Calculated properties

PBEsol (partly with r2SCAN force constants) + T-matrix and Boltzmann transport gives Sn on P's site in zinc-blende BP in F-43m (charge -1, no free-carrier scattering) (remark: the same calculation in r2SCAN missed its lab check on dopants that give free carriers) a lattice contribution to the thermal conductivity at room temperature with 1 × 10¹⁷ defects per cm³ of 488 W/(m·K), a lattice component of the thermal conductivity at room temperature with 1 × 10¹⁸ defects per cm³ of 445 W/(m·K), a κph (T = 300 K, n_def = 1 × 10¹⁹ cm⁻³) of 322 W/(m·K), a lattice thermal conductivity κL (300 K, 1e20 defects/cm³) of 150 W/(m·K) and a lattice thermal conductivity (LTC) with 1 × 10^21 defects/cm^3 at room temperature of 46.8 W/(m·K).

LAK on r2SCAN geometries predicts that a Zn atom (bonded to 4 O; 2.66 Å from the defect) at an O vacancy (charge +2; the missing O was bonded to 1 In and 3 Zn; nearest metals Zn at 2.1 Å, In at 2.2 Å, Zn at 2.7 Å, Zn at 2.8 Å and Ga at 3.3 Å) in amorphous InGaZnO4 of low density (5.53 g/cm³) (remark: such values missed their lab check; a learned potential made the glass) has a ⁶⁷Zn quadrupole coupling constant (C_Q) of 32.7 MHz.

PBEsol gives the band of the bend of OH bonded to Si (mixed with the motion of the slab's own bonds; the higher in wavenumber of 2 such; one mode per cell) at the reacting site before the step O-H* + Si(nPr)Cl3 → O-SiCl3* + C3H8 on OH-terminated α-cristobalite SiO2(101) with 4.9 single Si-OH groups per nm² (in-plane cell area of 1.6 nm²) (remark: not checked against measurements) an IR band intensity per simulation cell (electric field along the surface normal) of 13 km/mol.

harmonic transition-state theory on optB88-vdW//rev-vdW-DF2 gives the reaction CHCHCH* → C2H2* + CH* on Al/Ir-terminated IrAl(110) (remark: the same calculation in rev-vdW-DF2 missed its lab check on barriers; a much lower path may exist) a base-10 logarithm of the forward reaction rate constant in s⁻¹ at 200 °C of -2.3, a base-10 logarithm of the forward reaction rate constant in s⁻¹ at 300 °C of 0.4, a base-10 logarithm of the forward reaction rate constant in s⁻¹ at 400 °C of 2.2 and a common logarithm of the rate constant of the back reaction in s⁻¹ per site, at 300 °C and unit coverages of 2.7.

transition-state theory on optB88-vdW//r2SCAN+rVV10 predicts that MoOF4 adsorbed on a full inhibitor layer of (dimethylamino)trimethylsilane (bound by SiMe3(NMe2) + H* → SiC3H9* + C2H7N; 2.7 per nm²), less one molecule per cell, on a-Al2O3 with a surface OH coverage of 7.2 per nm² (A = 1.11 nm² per cell) (remark: not checked against measurements; one patch of a glass that a learned potential made; the slab has a lower form; with estimated vibrations) has an Arrhenius activation energy of molecular desorption at 400 °C of 1.43 eV, a log10[k_des,mol (s⁻¹)] at 250 °C of 3.7, a log10[k_des,mol (s⁻¹)] at 400 °C of 6.8 and a log10[k_des,mol (s⁻¹)] at 550 °C of 8.8.

optB88-vdW//r2SCAN+rVV10 predicts that the reaction HfCl4 → HfCl3* + Cl* at a full inhibitor layer of CF3COOH (bound by CF3COOH → C2O2F3* + ½ H2; 6.1 per nm²), less one molecule per cell, on clean Cu(111) surface (A = 1.48 nm² per cell) (remark: not checked against measurements; the inhibitors move aside, over an unknown barrier) has a reaction energy from the separated reactants to the adsorbed products of -1.20 eV.

r2SCAN+rVV10 predicts that the reaction [C6H17N2Si]* + Ru(PhEt)(Et-chd) → [C6H17N2Si]Ru(PhEt)* + Et-chd (Ru(PhEt)(Et-chd) = (1-ethyl-1,4-cyclohexadiene)(ethylbenzene)ruthenium) at a full inhibitor layer of bis(dimethylamino)dimethylsilane (bound by SiMe2(NMe2)2 → SiC6H17N2* + ½ H2; 1.9 per nm²) on bare Ru(0001) (1.57 nm² cell) (remark: not checked against measurements; the separated products may be too high) has a net reaction energy with reactants and products at infinite separation of 1.84 eV.

r2SCAN gives interstitial B at the Σ5 (310)[001] symmetric tilt grain boundary in L12 Al3Sc (0.95 solute atoms per nm²) (remark: not checked against measurements) a segregation energy at the most favorable site relative to the corresponding bulk Al3Sc site, negative if segregating of -1.05 eV.

PBE0-D3(BJ)//ωB97X-D3(BJ) gives the gas-phase dissociative ionization e⁻ + Ni(C2Me2)(CO)3 → Ni(C2Me2)(CO)2⁺ + CO + 2 e⁻ (C2Me2: 2-butyne) (remark: not checked against measurements; the double hybrid and the other functionals disagree) an Eth (thermochemical, 0 K) of 7.65 eV.

PBEsol ΔSCF on r2SCAN+rVV10 geometries gives an F atom (bonded to W, and to Al of the surface; F-W 2.18 Å, F-surface Al 1.80 Å; one of 2 alike) of intact adsorbed WF6 on pristine NiAl (110) facet (adsorbate coverage of 1.08 per nm²) (remark: its lab check passed, but had no case like this; partly dissociated, with a bond stretched by over 18%; may be in another magnetic state; at best metastable, as a reacted form is lower) an EB(F 1s) (EF = 0, calibrated to one experimental line) of 684.96 eV.

ωB97M-V/SMD//B3LYP-D4 gives the second intermediate in the aqueous cleavage of the Si-H bond of Si-H at a corner of a ten-atom cage cut from silicon and capped with H, as on a (111) face (a cluster model of silicon) by F⁻ (3 further explicit waters, etchant at 1 mol/L, associative path; at this point: with the bond broken and a new group on the center) an IAO atomic charge at the Si centre of 0.59 e, an IAO partial charge of the leaving hydrogen atom of -0.49 e and a Si-F Wiberg bond order (new bond) of 0.59.

r2SCAN+rVV10 gives an isolated Co adatom on Mo(110) under 1.5% biaxial compressive strain (remark: functionals disagree on its spin) a nearest Mo neighbor distance in the transition-state geometry of the most favorable hop of 2.41 Å, a saddle-point height over the outermost atom of the clean surface, lowest-energy hopping path of 1.95 Å, a Bader charge at the saddle point of the lowest-barrier hop of -0.14 e and an abs(ms) of the adatom from Hirshfeld partitioning, saddle point of the lowest-barrier hop of 2.03 Bohr magnetons.

rev-vdW-DF2 gives isolated Al_ad on H:Si(100)-(2×1) (one Si–H bond per dimer atom) (remark: the same calculation in r2SCAN+rVV10 missed its lab check on barriers) an adatom migration barrier for hopping in the most favorable direction of 0.089 eV and an adatom migration barrier for hopping in the second most favorable direction of 0.296 eV.

r2SCAN+rVV10 gives an unsupported 5-cation-layer HfO2 (111) slab cleaved from the cubic Fm-3m phase (at -1.5% biaxial strain, bare, held to its symmetry) (remark: not checked against measurements; keeps its phase only while its symmetry is held) an ECN of cation layer 1 from each surface, averaged over the two sides of 7.0, an ECN of cation layer 2 from each surface, averaged over the two sides of 8.0 and an ECN of cation layer 3 from each surface, averaged over the two sides of 8.0.

scalar-relativistic r2SCAN gives the Be–Pd pair (neutral atoms, isolated) (lowest state found, a positive value means Pd is the positive end of the dipole) a μ at 0.4 Å separation of -2.38 D, a μ at 0.45 Å separation of -2.59 D, a μ at 0.5 Å separation of -2.78 D, a μ at 0.6 Å separation of -3.36 D, a μ at 0.7 Å separation of -4.56 D and a μ at 0.8 Å separation of -5.40 D.

PBEsol predicts that the band of the Ge-H stretch of GeH3 bonded to Si (one mode per cell) at the reacting site after the step GeH4(g) → GeH3* + H* (at the two atoms of one dimer (bare Si and bare Si)) on clean Si0.5Ge0.5(001)-2×1 (in-plane cell area of 2.5 nm²) (remark: not checked against measurements; the product may have lower forms; rough, from few k-points) has an infrared band strength per cell, summed over the two in-plane axes of 82 km/mol.